Calculated properties

At the r2SCAN+U level, CaMoO6Sb (#15) shows a B/G of 2.30, a longitudinal sound velocity of 5.79 km/s, a v_t of 3.04 km/s, a mean acoustic wave velocity of 3.40 km/s, a Debye temperature θ_D of 427 K and a minimum lattice contribution to the thermal conductivity of 1.2 W/(m K). At the r2SCAN level, PdAu5Bi4 (I4) (remark: metallic, and in good metals electrons carry most of the heat) shows a B/G of 6.02, a longitudinal sound velocity of 2.71 km/s, a v_t of 1.00 km/s, a mean acoustic wave velocity of 1.14 km/s, a Debye temperature θ_D of 119 K and a minimum lattice contribution to the thermal conductivity of 0.32 W/(m K). According to r2SCAN, P3RhSi3 (#1) has a B/G of 1.39, a longitudinal sound velocity of 8.04 km/s, a v_t of 4.87 km/s, a mean acoustic wave velocity of 5.38 km/s, a Debye temperature θ_D of 628 K and a minimum lattice contribution to the thermal conductivity of 1.5 W/(m K). At the r2SCAN level, B2H10LiN2Na (#2) shows a B/G of 2.60, a longitudinal sound velocity of 4.77 km/s, a v_t of 2.41 km/s, a mean acoustic wave velocity of 2.70 km/s, a Debye temperature θ_D of 390 K and a minimum lattice contribution to the thermal conductivity of 1.3 W/(m K). According to r2SCAN, CN2O2Sc6 (#12) (remark: metallic, and in good metals electrons carry most of the heat) has a B/G of 1.38, a longitudinal sound velocity of 8.81 km/s, a v_t of 5.35 km/s, a mean acoustic wave velocity of 5.91 km/s, a Debye temperature θ_D of 755 K and a minimum lattice contribution to the thermal conductivity of 2.0 W/(m K). At the r2SCAN level, Y2Ni4ZnGa3 (P-4m2) (remark: metallic, and in good metals electrons carry most of the heat) shows a B/G of 4.44, a longitudinal sound velocity of 4.62 km/s, a v_t of 1.92 km/s, a mean acoustic wave velocity of 2.17 km/s, a Debye temperature θ_D of 257 K and a minimum lattice contribution to the thermal conductivity of 0.74 W/(m K). At the r2SCAN level, CoHfZn3 (#11) (remark: metallic, and in good metals electrons carry most of the heat) shows a B/G of 3.24, a longitudinal sound velocity of 4.17 km/s, a v_t of 1.95 km/s, a mean acoustic wave velocity of 2.20 km/s, a Debye temperature θ_D of 267 K and a minimum lattice contribution to the thermal conductivity of 0.75 W/(m K). At the r2SCAN level, GeLa2Pd4Si3 (#115) (remark: metallic, and in good metals electrons carry most of the heat) shows a B/G of 2.66, a longitudinal sound velocity of 4.95 km/s, a v_t of 2.48 km/s, a mean acoustic wave velocity of 2.78 km/s, a Debye temperature θ_D of 312 K and a minimum lattice contribution to the thermal conductivity of 0.78 W/(m K).